Computed values

* CuSiSbS in R3m, No. 160: HSE calculated VBM–CBM gap 0.98 eV
* Ba2SeS2 in Cmc21: MS1 average volume per atom 31.1 Å³ per atom